Computed values

compound  space group  case  theory  remark  result
Bi₂VHf₆  P31m  Sn atom occupying a Bi lattice site (Sn_Bi), 1 in 6  OFR2  -  average DOS within approximately ±0.4 eV of the Fermi level 0.781 states/eV per atom
Ta4Mo2RuCo  R-3m  V substituting for Mo, 1 in 8  GGA-PBEsol  -  average DOS within approximately ±0.4 eV of the Fermi level 0.558 states/eV per atom; spin polarisation of the electronic states near the Fermi level 23.01 %; total magnetic moment per cell 4.117 μB; largest on-site spin moment 1.006 μB
Rh3NiGa2  P4/mmm  Sn substituting for Ga, 1 in 8  LDA  -  average DOS within approximately ±0.4 eV of the Fermi level 0.959 states/eV per atom; spin polarisation of the electronic states near the Fermi level -26.36 %; total magnetic moment per cell 3.706 μB; largest on-site spin moment 0.576 μB
Ba2Al4Si3Ge  P-4m2  neutral Si vacancy (5-fold site), 30-atom cell  optB88-vdW  -  average DOS within approximately ±0.4 eV of the Fermi level 0.368 states/eV per atom
ordered Ge₀.₅Si₅.₅C  R3m  P atom occupying a C lattice site (PC) (site 1 of 2), 1 in 6  BEEF-vdW  -  average DOS within approximately ±0.4 eV of the Fermi level 0.112 states/eV per atom
NbSe₂  P6₃/mmc  -  GFN1-xTB (tight binding)  doubtful: it relaxed to a cell whose proportions differ from the given one's by over 8%  average DOS within approximately ±0.4 eV of the Fermi level 0.998 states/eV per atom
Zn₃CoMg₂  R3̄m  neutral Zn-on-Mg antisite defect (ZnMg), 24-atom cell  OFR2  -  average DOS within approximately ±0.4 eV of the Fermi level 0.464 states/eV per atom
tetragonal VPbO₃  -  N atom occupying an O lattice site (N_O) (1-fold site), 16.7% N  r²SCAN  -  average DOS within approximately ±0.4 eV of the Fermi level 0.083 states/eV per atom; spin polarisation of the electronic states near the Fermi level 62.62 %; total magnetic moment per cell 1 μB; largest on-site spin moment 0.943 μB
Pt₃Sc₂Ca  P4/mmm  Cd atom occupying a Ca lattice site (CdCa), 1 in 4  SCAN+rVV10  -  average DOS within approximately ±0.4 eV of the Fermi level 0.446 states/eV per atom
InZr₇  Fm3̄m  neutral H at an interstitial site (Hᵢ), 32-atom cell  SOGGA11  -  average DOS within approximately ±0.4 eV of the Fermi level 1.380 states/eV per atom
D022 Al₃Nb  -  As atom occupying a Nb lattice site (AsNb), 1 in 9  optB88-vdW  -  average DOS within approximately ±0.4 eV of the Fermi level 0.229 states/eV per atom
Al₃MnV₁₂  Pmmm  neutral Al monovacancy (v_Al) (site 2 of 2), 32-atom cell  r²SCAN+rVV10  -  average DOS within approximately ±0.4 eV of the Fermi level 1.132 states/eV per atom
ZnCuTi₆  P4/mmm  neutral Ti monovacancy (VTi) (next to 2 Cu, 8 Ti and 2 Zn), 32-atom cell  r²SCAN  doubtful: the average over energy may be far from the value at the Fermi level itself, and can even change the other way  average DOS within approximately ±0.4 eV of the Fermi level 1.278 states/eV per atom
NiCu₂Pt₆WMo₂  Amm2  -  r²SCAN+rVV10  -  average DOS within approximately ±0.4 eV of the Fermi level 0.766 states/eV per atom; ΔE_mix vs. Cmmm Mo₂WPt₆Cu₃ and Cmmm Mo₂WPt₆Ni₃ 6.451 meV per atom
Ga₆Ni₂Co  P3̄m1  -  MS1  -  average DOS within approximately ±0.4 eV of the Fermi level 0.486 states/eV per atom
SrRhGa6  P4/mmm  neutral Rh interstitial, 32-atom cell  TM  -  average DOS within approximately ±0.4 eV of the Fermi level 0.370 states/eV per atom
MoNbN₂  P6₃/mmc  F atom occupying a N lattice site (FN), 6.25% F  r²SCAN  doubtful: the cells may differ in a second way, such as a distortion that only some of them made, so their differences needn't come from the stated change  average DOS within approximately ±0.4 eV of the Fermi level 0.288 states/eV per atom
CaY2In9  P4/mmm  neutral In vacancy (site 2 of 4), 24-atom cell  GGA-PBEsol  doubtful  average DOS within approximately ±0.4 eV of the Fermi level 0.483 states/eV per atom
MoNb₂Zr₃N₆  P6̄m2  -  HSEsol  -  average DOS within approximately ±0.4 eV of the Fermi level 0.320 states/eV per atom; G_VRH 180.7 GPa; VRH-averaged elastic modulus E 456.8 GPa; elastic stiffness coefficient c11 576.3 GPa; elastic stiffness coefficient c12 210.5 GPa; elastic stiffness coefficient c13 175.3 GPa
TaTi₂Si₆  C222  Nb atom occupying a Ta lattice site (NbTa), 1 in 4  GGA-PBEsol  -  average DOS within approximately ±0.4 eV of the Fermi level 0.321 states/eV per atom
RuTi₃Sc₂Li₂O₁₂  P1  -  GGA-PBEsol  -  average DOS within approximately ±0.4 eV of the Fermi level 0.192 states/eV per atom; spin polarisation of the electronic states near the Fermi level -83.75 %; largest on-site spin moment 1.353 μB
GaInPSb  P3m1  Si atom occupying a P lattice site (SiP), 11.1% Si  rSCAN  -  average DOS within approximately ±0.4 eV of the Fermi level 0.130 states/eV per atom
IrZnGa4  I4/mcm  neutral Zn-on-Ga antisite, 24-atom cell  vdW-DF  -  average DOS within approximately ±0.4 eV of the Fermi level 0.422 states/eV per atom
Zr2WSi2  P4/mbm  neutral Si vacancy, 30-atom cell  r²SCAN+SOC  -  average DOS within approximately ±0.4 eV of the Fermi level 0.410 states/eV per atom
PtSc₃C  Imma  neutral Pt monovacancy (VPt), 30-atom cell  r²SCAN  -  average DOS within approximately ±0.4 eV of the Fermi level 0.778 states/eV per atom
Ti₆C₃O₂  C2/m  -  GGA-PBEsol  -  average DOS within approximately ±0.4 eV of the Fermi level 0.360 states/eV per atom
CuIr₄  I4/m  -  rev-vdW-DF2  -  average DOS within approximately ±0.4 eV of the Fermi level 0.940 states/eV per atom
Sn₂Mg₆Ba  P4/mmm  neutral Ba monovacancy (VBa), 36-atom cell  GGA-PBEsol  doubtful  average DOS within approximately ±0.4 eV of the Fermi level 0.382 states/eV per atom
Y₄SiSe₃  I4/mmm  neutral Se monovacancy (VSe) (site 2 of 2), 32-atom cell  HSE06  -  average DOS within approximately ±0.4 eV of the Fermi level 0.313 states/eV per atom
MgCa₅  P6̄2m  neutral Mg monovacancy (VMg), 36-atom cell  GGA-PBEsol  -  average DOS within approximately ±0.4 eV of the Fermi level 1.182 states/eV per atom
BiPdMg₄  C2/c  -  optB88-vdW  -  average DOS within approximately ±0.4 eV of the Fermi level 0.311 states/eV per atom
Ga₂CuZr₆  P31m  -  HSE06  -  average DOS within approximately ±0.4 eV of the Fermi level 0.810 states/eV per atom